Simulation summary

Q: What does r²SCAN give for the (111) surface of MnFeSi2 (P21)?
A: The surface energy γ is 2.02 J/m².

Task: estimate the G0W0@r2SCAN result for MgNb₂O₁₀Pb₂ (P2₁) (start: r²SCAN).
Answer: minimum over k of E_c(k) − E_v(k) in r2SCAN-based G0W0 1.82 eV and lowest direct bandgap relative to the fundamental bandgap (one-shot GW from r2SCAN) 0.00 eV

Task: estimate the r2SCAN+U result for Mg₈Mo₁₅O₃₂Ti (C2/m).
Answer: maximum local magnetic moment 1.75 μB and net magnetization 0.03 T

Q: What does r²SCAN give for MnO₆Ta₃ (Immm)?
A: The crystal density is 9.89 g/cm^3, the cohesive energy of the solid is 7.00 eV atom⁻¹ and the DOS(E_F) is 0.205 per eV per atom.

Q: What does r²SCAN give for O₅Sc₂Ti (C2/c)?
A: The formation energy from the elements is -3.65 eV atom⁻¹.

Q: What does r²SCAN give for the (0001) face of H₂O₃Sr₄ (R3̄m)?
A: The E_vac − E_VBM is 6.72 eV.

Q: What does r2SCAN+rVV10 give for Sc3Hf4N8 (R-3m)?
A: The K_0 is 218 GPa.

Q: What does r²SCAN give for rorisite (CaClF) (P4/nmm)?
A: The K_0 is 56 GPa.